- individual Sb atom on the (100) surface of Au: r2SCAN+rVV10 d_min(adatom–Au) at the saddle point of the lowest-energy hopping path 2.55 angstrom, vertical distance above the clean surface's outermost atom at the saddle of the minimum-barrier hop 1.94 angstrom, Bader charge at the saddle point of the lowest-barrier hop 0.51 e, abs(μ_spin) on the adatom (Hirshfeld, easiest-hop saddle) 0.00 μB